DFT results

Crystal & Space group & Method & Remark & Mixing energy relative to TiSn2SiO8 and TiZr2SiO8 in the C2/m structure [meV atom⁻¹] \\
\hline
TiZrSnSiO8 & P-1 & PBEsol & doubtful: it includes the strain energy of another functional's geometry & 13.16 \\